Computed values

scalar-relativistic r2SCAN run on isolated system of one neutral cobalt atom and one neutral germanium atom, putative electronic ground state finished: highest occupied one-electron energy level at an internuclear separation of 0.25 Å = -4.29 eV, highest occupied one-electron energy level at an internuclear separation of 0.3 Å = -4.98 eV, highest occupied one-electron energy level at an internuclear separation of 0.35 Å = -2.01 eV, highest occupied one-electron energy level at an internuclear separation of 0.4 Å = -2.82 eV, highest occupied one-electron energy level at an internuclear separation of 0.45 Å = -2.54 eV, highest occupied one-electron energy level at an internuclear separation of 0.5 Å = -2.30 eV
scalar-relativistic r2SCAN run on isolated system of one neutral sulfur atom and one neutral chromium atom, putative electronic ground state finished: highest occupied one-electron energy level at an internuclear separation of 1.8 Å = -4.45 eV, highest occupied one-electron energy level at an internuclear separation of 2 Å = -4.68 eV
scalar-relativistic r2SCAN run on isolated system of one neutral lithium atom and one neutral gold atom, putative electronic ground state finished: highest occupied one-electron energy level at an internuclear separation of 0.125 Å = -3.97 eV, highest occupied one-electron energy level at an internuclear separation of 0.15 Å = -3.92 eV, highest occupied one-electron energy level at an internuclear separation of 0.2 Å = -3.87 eV, highest occupied one-electron energy level at an internuclear separation of 0.25 Å = -3.83 eV, highest occupied one-electron energy level at an internuclear separation of 0.3 Å = -3.74 eV, highest occupied one-electron energy level at an internuclear separation of 0.35 Å = -3.71 eV
scalar-relativistic r2SCAN run on an isolated pair of neutral Rb and Sb atoms, lowest electronic state found finished: highest occupied one-electron energy level at an internuclear separation of 2.2 Å = -3.65 eV, highest occupied one-electron energy level at an internuclear separation of 2.4 Å = -3.39 eV, highest occupied one-electron energy level at an internuclear separation of 2.6 Å = -3.16 eV, highest occupied one-electron energy level at an internuclear separation of 2.8 Å = -2.98 eV, highest occupied one-electron energy level at an internuclear separation of 3 Å = -3.04 eV
scalar-relativistic r2SCAN run on isolated system of two neutral molybdenum atoms, putative electronic ground state finished: highest occupied one-electron energy level at an internuclear separation of 0.3 Å = -3.15 eV, highest occupied one-electron energy level at an internuclear separation of 0.35 Å = -3.21 eV, highest occupied one-electron energy level at an internuclear separation of 0.4 Å = -3.09 eV, highest occupied one-electron energy level at an internuclear separation of 0.45 Å = -3.08 eV, highest occupied one-electron energy level at an internuclear separation of 0.5 Å = -3.11 eV, highest occupied one-electron energy level at an internuclear separation of 0.6 Å = -2.88 eV
scalar-relativistic r2SCAN run on isolated system of one neutral cesium atom and one neutral mercury atom, putative electronic ground state finished: highest occupied one-electron energy level at an internuclear separation of 0.9 Å = -2.37 eV, highest occupied one-electron energy level at an internuclear separation of 1 Å = -2.07 eV, highest occupied one-electron energy level at an internuclear separation of 1.1 Å = -2.24 eV, highest occupied one-electron energy level at an internuclear separation of 1.2 Å = -2.37 eV, highest occupied one-electron energy level at an internuclear separation of 1.3 Å = -2.44 eV, highest occupied one-electron energy level at an internuclear separation of 1.4 Å = -2.47 eV
scalar-relativistic r2SCAN run on isolated system of one neutral iron atom and one neutral thallium atom, putative electronic ground state finished: highest occupied one-electron energy level at an internuclear separation of 1.4 Å = -4.18 eV, highest occupied one-electron energy level at an internuclear separation of 1.5 Å = -4.13 eV, highest occupied one-electron energy level at an internuclear separation of 1.6 Å = -4.22 eV, highest occupied one-electron energy level at an internuclear separation of 1.8 Å = -3.59 eV, highest occupied one-electron energy level at an internuclear separation of 2 Å = -4.12 eV, highest occupied one-electron energy level at an internuclear separation of 2.2 Å = -4.21 eV
scalar-relativistic r2SCAN run on isolated system of one neutral magnesium atom and one neutral strontium atom, putative electronic ground state finished: highest occupied one-electron energy level at an internuclear separation of 1.8 Å = -3.07 eV, highest occupied one-electron energy level at an internuclear separation of 2 Å = -2.91 eV, highest occupied one-electron energy level at an internuclear separation of 2.2 Å = -2.69 eV, highest occupied one-electron energy level at an internuclear separation of 2.4 Å = -3.19 eV, highest occupied one-electron energy level at an internuclear separation of 2.6 Å = -2.94 eV, highest occupied one-electron energy level at an internuclear separation of 2.8 Å = -2.75 eV
scalar-relativistic r2SCAN run on an isolated pair of neutral Nb and W atoms, lowest electronic state found finished: highest occupied one-electron energy level at an internuclear separation of 0.8 Å = -2.45 eV, highest occupied one-electron energy level at an internuclear separation of 0.9 Å = -2.72 eV, highest occupied one-electron energy level at an internuclear separation of 1 Å = -2.82 eV, highest occupied one-electron energy level at an internuclear separation of 1.1 Å = -2.87 eV, highest occupied one-electron energy level at an internuclear separation of 1.2 Å = -2.95 eV, highest occupied one-electron energy level at an internuclear separation of 1.3 Å = -3.09 eV
scalar-relativistic r2SCAN run on isolated system of one neutral chromium atom and one neutral mercury atom, putative electronic ground state finished: highest occupied one-electron energy level at an internuclear separation of 1.3 Å = -4.31 eV, highest occupied one-electron energy level at an internuclear separation of 1.4 Å = -3.83 eV, highest occupied one-electron energy level at an internuclear separation of 1.5 Å = -3.47 eV, highest occupied one-electron energy level at an internuclear separation of 1.6 Å = -3.20 eV, highest occupied one-electron energy level at an internuclear separation of 1.8 Å = -3.57 eV, highest occupied one-electron energy level at an internuclear separation of 2 Å = -3.80 eV
scalar-relativistic r2SCAN run on isolated system of one neutral titanium atom and one neutral nickel atom, putative electronic ground state finished: highest occupied one-electron energy level at an internuclear separation of 0.5 Å = -4.62 eV, highest occupied one-electron energy level at an internuclear separation of 0.6 Å = -3.89 eV, highest occupied one-electron energy level at an internuclear separation of 0.7 Å = -3.86 eV, highest occupied one-electron energy level at an internuclear separation of 0.8 Å = -3.96 eV, highest occupied one-electron energy level at an internuclear separation of 0.9 Å = -2.82 eV, highest occupied one-electron energy level at an internuclear separation of 1 Å = -3.24 eV
scalar-relativistic r2SCAN run on an isolated pair of neutral Mg and Ge atoms, lowest electronic state found finished: highest occupied one-electron energy level at an internuclear separation of 0.2 Å = -4.15 eV, highest occupied one-electron energy level at an internuclear separation of 0.25 Å = -3.96 eV, highest occupied one-electron energy level at an internuclear separation of 0.3 Å = -4.19 eV, highest occupied one-electron energy level at an internuclear separation of 0.35 Å = -4.86 eV, highest occupied one-electron energy level at an internuclear separation of 0.4 Å = -6.46 eV, highest occupied one-electron energy level at an internuclear separation of 0.45 Å = -6.43 eV
scalar-relativistic r2SCAN run on isolated system of one neutral ruthenium atom and one neutral silver atom, putative electronic ground state finished: highest occupied one-electron energy level at an internuclear separation of 0.8 Å = -4.58 eV, highest occupied one-electron energy level at an internuclear separation of 0.9 Å = -4.78 eV, highest occupied one-electron energy level at an internuclear separation of 1 Å = -4.99 eV, highest occupied one-electron energy level at an internuclear separation of 1.1 Å = -5.08 eV, highest occupied one-electron energy level at an internuclear separation of 1.2 Å = -4.70 eV, highest occupied one-electron energy level at an internuclear separation of 1.3 Å = -4.35 eV
scalar-relativistic r2SCAN run on an isolated pair of neutral As and Y atoms, lowest electronic state found finished: highest occupied one-electron energy level at an internuclear separation of 0.7 Å = -4.41 eV, highest occupied one-electron energy level at an internuclear separation of 0.8 Å = -4.01 eV, highest occupied one-electron energy level at an internuclear separation of 0.9 Å = -3.48 eV, highest occupied one-electron energy level at an internuclear separation of 1 Å = -2.94 eV, highest occupied one-electron energy level at an internuclear separation of 1.1 Å = -2.47 eV, highest occupied one-electron energy level at an internuclear separation of 1.2 Å = -3.38 eV
scalar-relativistic r2SCAN run on an isolated pair of neutral Cl and As atoms, lowest electronic state found finished: highest occupied one-electron energy level at an internuclear separation of 1.8 Å = -5.10 eV, highest occupied one-electron energy level at an internuclear separation of 2 Å = -5.59 eV
scalar-relativistic r2SCAN run on an isolated pair of neutral Ga and W atoms, lowest electronic state found finished: highest occupied one-electron energy level at an internuclear separation of 2.4 Å = -4.17 eV
scalar-relativistic r2SCAN run on isolated system of one neutral copper atom and one neutral germanium atom, putative electronic ground state finished: highest occupied one-electron energy level at an internuclear separation of 0.6 Å = -5.10 eV, highest occupied one-electron energy level at an internuclear separation of 0.7 Å = -6.87 eV, highest occupied one-electron energy level at an internuclear separation of 0.8 Å = -6.95 eV, highest occupied one-electron energy level at an internuclear separation of 0.9 Å = -5.18 eV, highest occupied one-electron energy level at an internuclear separation of 1 Å = -5.37 eV, highest occupied one-electron energy level at an internuclear separation of 1.1 Å = -5.64 eV
scalar-relativistic r2SCAN run on isolated system of one neutral calcium atom and one neutral bromine atom, putative electronic ground state finished: highest occupied one-electron energy level at an internuclear separation of 0.25 Å = -3.78 eV, highest occupied one-electron energy level at an internuclear separation of 0.3 Å = -3.43 eV, highest occupied one-electron energy level at an internuclear separation of 0.35 Å = -3.20 eV, highest occupied one-electron energy level at an internuclear separation of 0.4 Å = -3.31 eV, highest occupied one-electron energy level at an internuclear separation of 0.45 Å = -4.80 eV, highest occupied one-electron energy level at an internuclear separation of 0.5 Å = -4.38 eV
scalar-relativistic r2SCAN run on isolated system of one neutral argon atom and one neutral thallium atom, putative electronic ground state finished: highest occupied one-electron energy level at an internuclear separation of 0.7 Å = -2.69 eV, highest occupied one-electron energy level at an internuclear separation of 0.8 Å = -2.59 eV, highest occupied one-electron energy level at an internuclear separation of 0.9 Å = -2.63 eV, highest occupied one-electron energy level at an internuclear separation of 1 Å = -2.72 eV, highest occupied one-electron energy level at an internuclear separation of 1.1 Å = -2.80 eV, highest occupied one-electron energy level at an internuclear separation of 1.2 Å = -2.82 eV
scalar-relativistic r2SCAN run on isolated system of one neutral strontium atom and one neutral molybdenum atom, putative electronic ground state finished: highest occupied one-electron energy level at an internuclear separation of 2.4 Å = -2.99 eV, highest occupied one-electron energy level at an internuclear separation of 2.6 Å = -2.57 eV, highest occupied one-electron energy level at an internuclear separation of 2.8 Å = -3.19 eV, highest occupied one-electron energy level at an internuclear separation of 3 Å = -3.24 eV
scalar-relativistic r2SCAN run on isolated system of one neutral hydrogen atom and one neutral gold atom, putative electronic ground state finished: highest occupied one-electron energy level at an internuclear separation of 0.07 Å = -6.86 eV, highest occupied one-electron energy level at an internuclear separation of 0.1 Å = -6.87 eV, highest occupied one-electron energy level at an internuclear separation of 0.125 Å = -6.87 eV, highest occupied one-electron energy level at an internuclear separation of 0.15 Å = -6.87 eV, highest occupied one-electron energy level at an internuclear separation of 0.2 Å = -6.88 eV, highest occupied one-electron energy level at an internuclear separation of 0.25 Å = -6.91 eV
scalar-relativistic r2SCAN run on isolated system of one neutral fluorine atom and one neutral cobalt atom, putative electronic ground state finished: highest occupied one-electron energy level at an internuclear separation of 0.4 Å = -5.90 eV, highest occupied one-electron energy level at an internuclear separation of 0.45 Å = -5.62 eV, highest occupied one-electron energy level at an internuclear separation of 0.5 Å = -5.43 eV, highest occupied one-electron energy level at an internuclear separation of 0.6 Å = -5.07 eV, highest occupied one-electron energy level at an internuclear separation of 0.7 Å = -4.74 eV, highest occupied one-electron energy level at an internuclear separation of 0.8 Å = -4.56 eV
scalar-relativistic r2SCAN run on isolated system of one neutral calcium atom and one neutral zirconium atom, putative electronic ground state finished: highest occupied one-electron energy level at an internuclear separation of 0.6 Å = -4.20 eV, highest occupied one-electron energy level at an internuclear separation of 0.7 Å = -4.44 eV, highest occupied one-electron energy level at an internuclear separation of 0.8 Å = -4.46 eV, highest occupied one-electron energy level at an internuclear separation of 0.9 Å = -4.92 eV, highest occupied one-electron energy level at an internuclear separation of 1 Å = -4.23 eV, highest occupied one-electron energy level at an internuclear separation of 1.1 Å = -4.02 eV
scalar-relativistic r2SCAN run on an isolated pair of neutral Cr and Mn atoms, lowest electronic state found finished: highest occupied one-electron energy level at an internuclear separation of 1.8 Å = -3.52 eV, highest occupied one-electron energy level at an internuclear separation of 2 Å = -3.52 eV, highest occupied one-electron energy level at an internuclear separation of 2.2 Å = -3.56 eV
scalar-relativistic r2SCAN run on isolated system of one neutral phosphorus atom and one neutral hafnium atom, putative electronic ground state finished: highest occupied one-electron energy level at an internuclear separation of 0.25 Å = -4.07 eV, highest occupied one-electron energy level at an internuclear separation of 0.3 Å = -4.49 eV, highest occupied one-electron energy level at an internuclear separation of 0.35 Å = -5.02 eV, highest occupied one-electron energy level at an internuclear separation of 0.4 Å = -4.56 eV, highest occupied one-electron energy level at an internuclear separation of 0.45 Å = -4.46 eV, highest occupied one-electron energy level at an internuclear separation of 0.5 Å = -4.35 eV
scalar-relativistic r2SCAN run on isolated system of one neutral chlorine atom and one neutral palladium atom, putative electronic ground state finished: highest occupied one-electron energy level at an internuclear separation of 0.25 Å = -6.71 eV, highest occupied one-electron energy level at an internuclear separation of 0.3 Å = -5.72 eV, highest occupied one-electron energy level at an internuclear separation of 0.35 Å = -7.40 eV, highest occupied one-electron energy level at an internuclear separation of 0.4 Å = -5.71 eV, highest occupied one-electron energy level at an internuclear separation of 0.45 Å = -4.78 eV, highest occupied one-electron energy level at an internuclear separation of 0.5 Å = -3.85 eV
scalar-relativistic r2SCAN run on isolated system of one neutral magnesium atom and one neutral tellurium atom, putative electronic ground state finished: highest occupied one-electron energy level at an internuclear separation of 0.6 Å = -2.87 eV, highest occupied one-electron energy level at an internuclear separation of 0.7 Å = -5.19 eV, highest occupied one-electron energy level at an internuclear separation of 0.8 Å = -6.05 eV, highest occupied one-electron energy level at an internuclear separation of 0.9 Å = -6.17 eV, highest occupied one-electron energy level at an internuclear separation of 1 Å = -6.22 eV, highest occupied one-electron energy level at an internuclear separation of 1.1 Å = -6.20 eV
scalar-relativistic r2SCAN run on an isolated pair of neutral In and I atoms, lowest electronic state found finished: highest occupied one-electron energy level at an internuclear separation of 0.35 Å = -6.28 eV, highest occupied one-electron energy level at an internuclear separation of 0.4 Å = -6.22 eV, highest occupied one-electron energy level at an internuclear separation of 0.45 Å = -5.39 eV, highest occupied one-electron energy level at an internuclear separation of 0.5 Å = -5.17 eV, highest occupied one-electron energy level at an internuclear separation of 0.6 Å = -4.87 eV, highest occupied one-electron energy level at an internuclear separation of 0.7 Å = -3.62 eV
scalar-relativistic r2SCAN run on isolated system of one neutral silicon atom and one neutral bismuth atom, putative electronic ground state finished: highest occupied one-electron energy level at an internuclear separation of 0.25 Å = -2.73 eV, highest occupied one-electron energy level at an internuclear separation of 0.3 Å = -2.16 eV, highest occupied one-electron energy level at an internuclear separation of 0.35 Å = -2.17 eV, highest occupied one-electron energy level at an internuclear separation of 0.4 Å = -1.99 eV, highest occupied one-electron energy level at an internuclear separation of 0.45 Å = -2.73 eV, highest occupied one-electron energy level at an internuclear separation of 0.5 Å = -3.16 eV
scalar-relativistic r2SCAN run on isolated system of one neutral carbon atom and one neutral zirconium atom, putative electronic ground state finished: highest occupied one-electron energy level at an internuclear separation of 0.9 Å = -2.97 eV, highest occupied one-electron energy level at an internuclear separation of 1 Å = -2.29 eV, highest occupied one-electron energy level at an internuclear separation of 1.1 Å = -3.13 eV, highest occupied one-electron energy level at an internuclear separation of 1.2 Å = -3.33 eV, highest occupied one-electron energy level at an internuclear separation of 1.3 Å = -3.54 eV, highest occupied one-electron energy level at an internuclear separation of 1.4 Å = -3.59 eV
scalar-relativistic r2SCAN run on isolated system of one neutral molybdenum atom and one neutral lutetium atom, putative electronic ground state finished: highest occupied one-electron energy level at an internuclear separation of 1.4 Å = -3.52 eV, highest occupied one-electron energy level at an internuclear separation of 1.5 Å = -3.11 eV, highest occupied one-electron energy level at an internuclear separation of 1.6 Å = -2.84 eV, highest occupied one-electron energy level at an internuclear separation of 1.8 Å = -3.71 eV, highest occupied one-electron energy level at an internuclear separation of 2 Å = -4.07 eV, highest occupied one-electron energy level at an internuclear separation of 2.2 Å = -3.54 eV
scalar-relativistic r2SCAN run on isolated system of one neutral phosphorus atom and one neutral cobalt atom, putative electronic ground state finished: highest occupied one-electron energy level at an internuclear separation of 1.8 Å = -5.12 eV, highest occupied one-electron energy level at an internuclear separation of 2 Å = -5.19 eV